Simulation summary

Measurements on Ge (cubic, Fd-3m) find a density of 5.323 g/cm³ (298 K). DFT-PBEsol gives simple cubic Ge [Pm-3m] a lattice parameter a of 2.668 angstrom, a crystal density of 6.350 g cm⁻³, a mean nearest-neighbour distance of 2.668 angstrom and a minimum distance between any two atoms of 2.668 angstrom.
RPBE gives cubic Si4Ge3C [P-43m, No. 215] a N(E) within ~0.4 eV of E_F of 0.076 states/eV per atom.
DFT-PBE predicts that the (100) surface of HfO2 [P42/nmc] (10.8 Å film) has an ionization potential (IP) of 5.83 eV.
RPBE predicts that the tetragonal CoRuSi2 (110) surface [P4/mmm, No. 123] (4.1 Å film) (remark: doubtful: it includes the strain energy of another functional's geometry) has a γ_surf of 1.26 J m-2.
DFT-PBE gives the rhombohedral Ag4SrAs2 (10-11) surface [R-3m, No. 166] (11.8 Å film) a γ_surf of 0.86 J m-2.
DFT-PBEsol predicts that rhombohedral AlLuO3 [R3c, No. 161] has an atomic volume of 9.9 Å³/atom.
HSE06@PBE predicts that the (110) surface of rock-salt MgS [Fm-3m] (9.2 Å film) has an ionization potential (IP) of 5.64 eV.
HSE06@PBE predicts that the orthorhombic Cs3HF2 (001) surface [Immm, No. 71] (6.4 Å film) has a conduction band minimum below the vacuum level of 0.65 eV.
DFT-PBEsol predicts that the (100) surface of LaSi2TaO8 [I-4m2] (6.9 Å film) has a calculated lowest direct bandgap of 3.295 eV.
DFT-PBEsol gives triclinic HfSnSi2O8 [P-1, No. 2] an atomic volume of 10.0 Å³/atom.
HSE06@PBE gives the (100) surface of SnSiO4 [P-421m] (6.8 Å film) a calculated lowest direct bandgap of 3.707 eV.
PBE+D3(BJ) predicts that B1 AgF (remark: doubtful) has a N(E) within ~0.4 eV of E_F of 0.161 states/eV per atom.